Simulation summary

LaY2F3At6 in Cm, no. 8
functional: r2SCAN+D3(BJ)
avg. distance from La to its 3 NNs: 2.517 Å
avg. distance from Y to its 3 NNs: 2.370 Å

LaIr2B2N in I4/mmm, no. 139, +0.8% strain applied along the [001] axis
functional: DFT-PBEsol
volume: 12.6 Å³ per atom

In2Al5As7 in I-4m2, no. 119
functional: rMS-RPBEl
computed E_gap: 1.43 eV

MgHg2Se2Te in Imm2, no. 44
functional: DFT-r2SCAN
average electron effective mass: 0.05 m_0

Al3NPAs in P3m1, no. 156
functional: DFT-PBEsol
Voigt–Reuss–Hill shear modulus: 38.25 GPa
E_VRH: 101.0 GPa
c11: 135.3 GPa
c12: 69.38 GPa
c13: 57.36 GPa
c33: 210.8 GPa

Al5NP3As in Imm2, no. 44
functional: DFT-PBEsol
remark: doubtful
harmonic average of the effective mass of holes over crystal directions: 0.339 m_0

Cd3Al3Bi3SeS2 in Cm, no. 8
functional: DFT-PBEsol
remark: without LO-TO splitting
highest Γ-point phonon frequency: 388 1/cm

CaAl2Si2O8 (CAS2) in P-3, no. 147
functional: SCAN+rVV10
ΔE_f: -3.35 eV atom⁻¹
expt.: CaAl2Si2O8 (anorthite, P-1): formation enthalpy -4231.9 kJ/mol, or -3.3739 eV/atom (298 K, calorimetry)

CsRb2MgBr5 in Immm, no. 71
functional: HSE06+BSE
binding energy E_bind of the lowest momentum-direct exciton: 0.676 eV
n(589 nm) with excitonic effects: 1.825

GaSH in P-6m2
functional: DFT-HSE06
computed E_gap: 0.00 eV

In2BiSb in P-4m2, no. 115
functional: DFT-r2SCAN
polycrystalline shear wave velocity: 1.748 km/s
Debye temperature Θ_D from the average sound velocity: 174.4 K

HfSiO4 in I41/amd, +4.5% shear strain between [110] and [001]
functional: PET-MAD-S 1.6 (machine-learned potential)
E(ε) − E(0): 7.845 meV per atom
shear component of the stress tensor: 5.184 GPa

cubic monocalcium silicate perovskite in Pm-3m, no. 221, +2% axial strain along [001] at fixed cross-section
functional: DFT (LDA)
E(ε) − E(0): 4.261 meV per atom
longitudinal stress in uniaxial tension (+) or compression (−): 7.474 GPa

BaAg2GaGe in I4mm, no. 107
functional: DFT-r2SCAN
remark: without LO-TO splitting
highest Γ-point phonon frequency: 184 1/cm

SrLiN in I4mm, no. 107
functional: DFT-PBEsol
ΔE_f: -0.09 eV atom⁻¹

Zr2CdZn6 in P6/mmm, no. 191
functional: PET-OMAD-S (machine-learned potential)
volume: 16.4 Å³ per atom

Ba4PoTe3 in Pm-3m, no. 221
functional: PET-MAD-S 1.6+D3(BJ) (machine-learned potential)
volume: 43.4 Å³ per atom

LuCu4Au in F-43m, no. 216
functional: DFT-HSE06
remark: without LO-TO splitting
highest Γ-point phonon frequency: 278 1/cm

MgAl4As4Se in R3m
functional: TASK
computed E_gap: 2.34 eV

BeInAlTeSe3 in P1, no. 1, pressurized to 3 GPa
functional: PBE0
computed E_gap: 2.94 eV

Sr2SiGeN4 in I-4, no. 82
functional: r2SCAN+D3(BJ)
ε_s: 13.7

Mg2CdZnSe4 in I-42m, no. 121
functional: PET-OMAD-S+D3(BJ) (machine-learned potential)
compression modulus: 54 GPa

HfNbV4 in F-43m, no. 216
functional: MACE-MPA-0 (machine-learned potential)
remark: without LO-TO splitting
highest Γ-point phonon frequency: 195 1/cm

SiS2 (silicon(IV) sulfide) in P3221, no. 154, pressurized to 4.5 GPa
functional: DFT-r2SCAN
ε_s: 8.6